Simulation summary

α-cristobalite SiO2(101) with 4.9 single silanols per nm², band of the rock of CH3 bonded to Si (the highest in wavenumber of 3 such; 3 modes per cell) at the reacting site before the step O-SiMe3* + ZnEt2 → O-ZnEt* + SiMe3Et (earlier: SiMe3(NMe2) binds at O-H and loses NMe2 as HNMe2), 1.6 nm² cell; PBEsol (remark: not checked against measurements; rough, from few k-points); infrared intensity (per cell, summed over both in-plane directions) 370 km/mol
otherwise bare Si(001)(2×1) capped by a single Ge layer, band of the wag of SiH2 bonded to two Ge (one mode per cell) at the reacting site before the step SiH2* → SiH* + H* (bridging neighbouring atoms of two dimers in one row (Ge and Ge)), cell area 2.4 nm²; rev-vdW-DF2 (remark: not checked against measurements); infrared intensity (per cell, field normal to the surface) 0.2 km/mol